formula & space group & functional & energy of mixing from MgSe and MgO in the P63mc structure [meV/atom] \\
\hline
Mg6SeO5 & P31m & BLYP & 74.55 \\